DFT results

According to PBEsol ΔSCF on r2SCAN+rVV10 geometries, a C atom (in C7H12HfNO; bonded to H, 2 C and Hf; one of 5 alike) of the adsorbed product of the step O-Hf(C5H5)(NMe2)2* + H2O → O-Hf(C5H5)(NMe2)(OH)* + HNMe2 (earlier: HfCp(NMe2)3 binds at O-H and loses NMe2 as HNMe2) on OH-terminated m-ZrO2(-111) (4.5 bridging OH nm⁻²) (areal coverage of 0.75 per square nanometer) (remark: not checked against measurements; the product may have lower forms) has a core-level C 1s binding-energy shift (relative to C bonded to H, 2 C and Hf in gaseous HfCp(NMe2)3) of -0.36 eV.

According to r2SCAN ΔSCF on r2SCAN+rVV10 geometries, a C atom (in C6H15O3Si; bonded to 2 H, O and C; C-O 1.45 Å, C-C 1.51 Å) of reacted Si(OEt)4 (split into C6H15O3Si (on Ir and O) and C2H5O (on Ir)) on Ir(111), with a quarter layer of O in fcc hollows (2×2) (coverage 0.98 per nm²) (remark: not checked against measurements; other products may be lower) has a core-level C 1s binding-energy shift (relative to C bonded to 2 H, O and C in gaseous Si(OEt)4, after adding the adsorbate-free surface's work function) of -0.49 eV, an initial-state part of the C 1s shift (relative to C bonded to 2 H, O and C in gaseous Si(OEt)4, after adding the adsorbate-free surface's work function) of 1.78 eV and a final-state (screening) part of the C 1s shift (relative to C bonded to 2 H, O and C in gaseous Si(OEt)4, after adding the adsorbate-free surface's work function) of -2.27 eV.

At the PBEsol ΔSCF on r2SCAN geometries level, a C_As-V_As pair in zinc-blende gallium arsenide (charge 0, atom: C with 4 Ga at 1.98 to 2.07 Å, part of the defect) (remark: such values missed their lab check; one k-point can split like atoms by about 0.3 eV) shows a core-level C 1s binding-energy shift (relative to C on As's site at charge -1) of 0.32 eV.

At the r2SCAN ΔSCF on r2SCAN+rVV10 geometries level, a C atom (in C9H21O3Ti; bonded to 3 H and C; one of 6 alike) of the adsorbed product of the step N-H* + Ti(OiPr)4 → N-Ti(OiPr)3* + iPrOH on β-Si3N4(0001) surface with 6.0 NH2 and 6.0 NH groups per nm² (areal coverage of 0.67 per square nanometer) (remark: not checked against measurements; the product may have lower forms) shows a core-level C 1s binding-energy shift (relative to C bonded to 3 H and C in gaseous Ti(OiPr)4) of -1.03 eV, an initial-state part of the C 1s shift (relative to C bonded to 3 H and C in gaseous Ti(OiPr)4) of -0.21 eV and a final-state (screening) part of the C 1s shift (relative to C bonded to 3 H and C in gaseous Ti(OiPr)4) of -0.82 eV.

At the RPBE ΔSCF on r2SCAN+rVV10 geometries level, a C atom (in C7H10Pt; bonded to 3 H and Pt) of reacted Pt(MeCp)Me3 (split into C7H10Pt (on Co) and 2 × CH3 (on Co)) on bare Co(0001) (coverage 1.19 per nm²) (remark: not checked against measurements; other products may be lower) shows a core-level C 1s binding-energy shift (relative to C bonded to 3 H and Pt in gaseous Pt(MeCp)Me3, after adding the adsorbate-free surface's work function) of -1.22 eV.

According to RPBE ΔSCF on r2SCAN+rVV10 geometries, a C atom (in C5H7O2; bonded to O and 2 C, and to Ru of the surface) of the adsorbed product of the step Cu(acac)2 → Cu(acac)* + acac* on clean Ru(0001) (areal coverage of 0.99 per square nanometer) (remark: not checked against measurements; the product may have lower forms) has a core-level C 1s binding-energy shift (relative to C bonded to 4 H in gaseous CH4, after adding the adsorbate-free surface's work function) of -0.09 eV.

At the r2SCAN ΔSCF on r2SCAN+rVV10 geometries level, a C atom (in CH3; bonded to 3 H, and to 3 Mo of the surface) of reacted GaMe3 (split into C2H6Ga (on O) and CH3 (on Mo)) on Mo(110) surface with a 1/2 ML (2×1) oxygen overlayer in threefold sites (areal coverage of 0.89 per square nanometer) (remark: not checked against measurements; other products may be lower) shows a core-level C 1s binding-energy shift (relative to C bonded to 3 H and Ga in gaseous GaMe3, after adding the adsorbate-free surface's work function) of -0.72 eV, an initial-state part of the C 1s shift (relative to C bonded to 3 H and Ga in gaseous GaMe3, after adding the adsorbate-free surface's work function) of 2.13 eV and a final-state (screening) part of the C 1s shift (relative to C bonded to 3 H and Ga in gaseous GaMe3, after adding the adsorbate-free surface's work function) of -2.85 eV.

At the PBEsol ΔSCF on r2SCAN+rVV10 geometries level, a C atom (in C2H5Zn; bonded to 2 H, C and Zn, and to Ni of the surface) of reacted ZnEt2 (split into C2H5Zn (on Ni and Si) and C2H5 (on Si)) on clean NiSi(010) (Pnma setting, b the shortest axis) (areal coverage of 0.44 per square nanometer) (remark: not checked against measurements; the thin slab distorts; the surface is metastable, as it has a lower form; other products may be lower) shows a core-level C 1s binding-energy shift (relative to C bonded to 2 H, C and Zn in gaseous ZnEt2, after adding the adsorbate-free surface's work function) of -1.32 eV.

According to PBEsol ΔSCF on r2SCAN+rVV10 geometries, a C atom (in a molecule with no bond to the surface; bonded to 3 H and C; one of 3 alike) of intact adsorbed NEt3 on hydroxylated α-cristobalite SiO2(101) (single silanols, 4.9 OH/nm²) (areal coverage of 0.61 per square nanometer) (remark: not checked against measurements) has a core-level C 1s binding-energy shift (relative to C bonded to 3 H and C in gaseous NEt3) of -0.03 eV.

At the PBEsol ΔSCF on r2SCAN+rVV10 geometries level, a C atom (bonded to 3 H and Si; one of 2 alike) of intact adsorbed SiMe2(NMe2)2 on OH-terminated amorphous HfO2 (6.7 OH nm⁻²) (areal coverage of 0.84 per square nanometer) (remark: not checked against measurements; one small patch, and a learned potential made the glass) shows a core-level C 1s binding-energy shift (relative to C bonded to 3 H and Si in gaseous SiMe2(NMe2)2) of -0.99 eV.

According to r2SCAN ΔSCF on r2SCAN+rVV10 geometries, a C atom (bonded to 3 C and Ru; one of 2 alike) of intact adsorbed Ru(EtCp)2 on bare (0001) surface of α-Al2O3 (areal coverage of 0.73 per square nanometer) (remark: not checked against measurements) has a core-level C 1s binding-energy shift (relative to C bonded to 3 C and Ru in gaseous Ru(EtCp)2) of 0.40 eV, an initial-state part of the C 1s shift (relative to C bonded to 3 C and Ru in gaseous Ru(EtCp)2) of 1.13 eV and a final-state (screening) part of the C 1s shift (relative to C bonded to 3 C and Ru in gaseous Ru(EtCp)2) of -0.73 eV.

At the PBEsol ΔSCF on r2SCAN+rVV10 geometries level, a C atom (in CH3; bonded to 3 H, and to Zn of the surface) of reacted GaMe3 (split into C2H6Ga (on O) and CH3 (on Zn)) on hydroxylated wurtzite ZnO(0001), with 5.6 bridging OH per nm² (coverage 0.92 per nm²) (remark: not checked against measurements; the slab has an unscreened polarization field; other products may be lower) shows a core-level C 1s binding-energy shift (relative to C bonded to 3 H and Ga in gaseous GaMe3) of -3.01 eV.

According to r2SCAN ΔSCF on r2SCAN+rVV10 geometries, a C atom (bonded to 3 H and C) of intact adsorbed SiMe3(OEt) on bare TiN(100) (coverage 0.86 per nm²) (remark: not checked against measurements; the hole is probably overscreened in this small cell) has a core-level C 1s binding-energy shift (relative to C bonded to 3 H and C in gaseous SiMe3(OEt), after adding the adsorbate-free surface's work function) of -1.35 eV and a final-state (screening) part of the C 1s shift (relative to C bonded to 3 H and C in gaseous SiMe3(OEt), after adding the adsorbate-free surface's work function) of -2.07 eV.

According to r2SCAN ΔSCF on r2SCAN+rVV10 geometries, a C atom (bonded to H and 2 C, and to 2 Ru of the surface; one of 2 alike) of intact adsorbed CoCp2 on pristine RuAl (110) facet (areal coverage of 1.00 per square nanometer) (remark: not checked against measurements; partly dissociated, with a bond stretched by over 18%; at best metastable, as a reacted form is lower) has a core-level C 1s binding-energy shift (relative to C bonded to 4 H in gaseous CH4, after adding the adsorbate-free surface's work function) of -1.42 eV, an initial-state part of the C 1s shift (relative to C bonded to 4 H in gaseous CH4, after adding the adsorbate-free surface's work function) of 3.01 eV and a final-state (screening) part of the C 1s shift (relative to C bonded to 4 H in gaseous CH4, after adding the adsorbate-free surface's work function) of -4.43 eV.

According to r2SCAN ΔSCF, a Ge_C-N_C pair in diamond (carbon) (charge -1, atom: C with 3 C at 1.51 to 1.52 Å and 1 Ge at 1.84 Å, 1.8 Å from the defect) (remark: such values missed their lab check) has a core-level C 1s binding-energy shift (relative to the perfect crystal) of -2.07 eV, an initial-state part of the C 1s shift (relative to the perfect crystal) of -1.98 eV and a final-state (screening) part of the C 1s shift (relative to the perfect crystal) of -0.09 eV.

At the r2SCAN ΔSCF on r2SCAN+rVV10 geometries level, a C atom (bonded to 3 H and Si; one of 3 alike) of intact adsorbed SiHMe3 on bare, unpassivated amorphous InGaZnO4 (areal coverage of 0.86 per square nanometer) (remark: not checked against measurements; one small patch, and a learned potential made the glass; at best metastable, as a reacted form is lower) shows a core-level C 1s binding-energy shift (relative to C bonded to 3 H and Si in gaseous SiHMe3) of 0.15 eV, an initial-state part of the C 1s shift (relative to C bonded to 3 H and Si in gaseous SiHMe3) of 1.21 eV and a final-state (screening) part of the C 1s shift (relative to C bonded to 3 H and Si in gaseous SiHMe3) of -1.06 eV.